At the r2SCAN on HSE06 geometries level, substitutional platinum (PtSi) in Si (charge +1, spin 1/2, about C3v symmetry, nucleus: Si with 4 Si at 2.35 to 2.37 Å, 7.79 Å from the atom with the most spin, mean of 3 alike) shows a local spin population from Voronoi analysis of 0.016 electrons.